TaNbRuRh (space group I-4m2) by r2SCAN meta-GGA → product of resistivity and electron mean free path along the least favourable axis 6.82 ×10⁻¹⁶ Ω m²
tetragonal Mg2AgGa (space group P4/mmm) by r2SCAN meta-GGA (remark: metallic, and in good metals electrons carry most of the heat) → Pugh's ratio B/G 2.87, v_l 4.21 km/s, v_t 2.05 km/s, average sound velocity 2.31 km/s, Debye characteristic temperature 261 K, minimum lattice contribution to the thermal conductivity 0.67 W m-1 K-1